DFT results

According to DFT (r2SCAN), an O vacancy with added NH near the interface of orthorhombic HfO2(100) on amorphous SiO2 (0.7 Å into the orthorhombic HfO2 from interface 1) (remark: one site in one model; a lower state of another sort isn't counted; not checked against measurements) has a passivation reaction energy (negative if exothermic) exchanging atoms with N2 molecules and H2 molecules (Fermi level at mid-gap of orthorhombic HfO2) of -0.51 eV and a passivation reaction energy (negative if exothermic) from NH3, releasing H2 (Fermi level at mid-gap of orthorhombic HfO2) of 0.48 eV.

According to DFT (r2SCAN), an O vacancy decorated with NH near the interface of amorphous HfO$_{2}$ on amorphous InGa$_{3}$Zn$_{2}$O$_{8}$ (depth in a-InGa$_{3}$Zn$_{2}$O$_{8}$ = 0.7 Å, relative to interface 1) (remark: one site in one model; a nearby site is lower; a lower state of another sort isn't counted; a lower structure may be missing; the passivant doesn't stay bonded at the defect; the defect moves or rebonds away from this site; includes a wider rearrangement of the stack; not checked against measurements) has a passivation reaction energy (negative if exothermic) exchanging atoms with N2 molecules and H2 molecules (Fermi level at mid-gap of amorphous InGa3Zn2O8) of -1.33 eV and a passivation reaction energy (negative if exothermic) from NH3, releasing H2 (Fermi level at mid-gap of amorphous InGa3Zn2O8) of -0.34 eV.